2H-MoSe2 in P63/mmc, Ir on Mo's site by hybrid DFT (HSE06) => distance from the Ir atom to its nearest neighbour, Se (charge +1) 2.43 Å, displacement of the Ir atom from the lattice site (charge +1) 0.31 Å, distance from the Ir atom to its nearest neighbour, Se (charge 0) 2.44 Å, displacement of the Ir atom from the lattice site (charge 0) 0.31 Å, distance from the Ir atom to its nearest neighbour, Se (charge -1) 2.39 Å, displacement of the Ir atom from the lattice site (charge -1) 0.63 Å